When rhombohedral TiBiAl2O6 (R32) is calculated with r2SCAN, the ΔHf is -2.55 eV/atom.
We ran r2SCAN on γ-WO3 and found that its ΔHf is -2.31 eV/atom. In the lab, it shows a formation enthalpy of -200.84 kcal/mol (298 K, yellow form).